Simulation summary

r2SCAN predicts that Ir2NbW in #123 has an interband part of Im ε(ω) at a photon energy of 0.5 eV of 30, an interband part of Im ε(ω) at a photon energy of 0.75 eV of 15, an interband part of Im ε(ω) at a photon energy of 1 eV of 11, an interband part of Im ε(ω) at a photon energy of 1.25 eV of 13, an interband part of Im ε(ω) at a photon energy of 1.5 eV of 17 and an interband part of Im ε(ω) at a photon energy of 2 eV of 26.
r2SCAN predicts that Co3Cu2La in #191 has an interband part of Im ε(ω) at a photon energy of 3 eV of 14 and an interband part of Im ε(ω) at a photon energy of 5 eV of 7.2.
r2SCAN predicts that Au6GeZn in #139 has an interband part of Im ε(ω) at a photon energy of 0.5 eV of 87, an interband part of Im ε(ω) at a photon energy of 0.75 eV of 71, an interband part of Im ε(ω) at a photon energy of 1 eV of 49, an interband part of Im ε(ω) at a photon energy of 1.25 eV of 41, an interband part of Im ε(ω) at a photon energy of 1.5 eV of 28 and an interband part of Im ε(ω) at a photon energy of 2 eV of 13.
r2SCAN gives Ag5ZnSn in P4/mmm an interband part of Im ε(ω) at a photon energy of 0.5 eV of 70, an interband part of Im ε(ω) at a photon energy of 0.75 eV of 39, an interband part of Im ε(ω) at a photon energy of 1 eV of 19, an interband part of Im ε(ω) at a photon energy of 1.25 eV of 13, an interband part of Im ε(ω) at a photon energy of 1.5 eV of 9.0 and an interband part of Im ε(ω) at a photon energy of 2 eV of 5.6.